DFT results

| Formula | Symmetry | Case | Functional | Remark | Result | lab value |
|---|---|---|---|---|---|---|
| CuPt-ordered GaInSb2 | R3m | - | PBE | - | computed electronic band gap 0.00 eV | Ga0.5In0.5Sb (alloy, F-43m): band gap 0.34 eV |
| ZnAg₃ | - | slab cut parallel to the (111) plane, about 9 Å thick, with Pt for the outermost Ag | LDA | - | computed electronic band gap 0.00 eV | - |
| TaZrC₂(10-10) slab | R-3m | 4.6 Å film | PBE | - | DOS within ~0.2 eV of E_F 0.628 states/eV per atom | - |
| wurtzite CdS | P6₃mc | In at the Cd position, 1 in 18 | PET-MAD-S 1.6 (machine-learned potential) | - | substitution energy E_sub 0.23 eV | - |
| rock-salt HfN | Fm-3m | - | PBE | - | DOS within ~0.4 eV of E_F 0.288 states/eV per atom | - |
| ordered Ta₀.₇₅Nb₀.₂₅N | C2 | - | PBE | doubtful | effective mass of electrons 0.47 mₑ | - |
| NiRuGeSi(0 0 1) slab | P2₁ | 14.3 Å film | SevenNet-l3i5 (machine-learned potential) | - | specific surface energy 1.20 J m-2 | - |
| CdZn₄MgO₆ | Cm | - | SevenNet-0 (machine-learned potential) | - | formation enthalpy -1.59 eV per atom | - |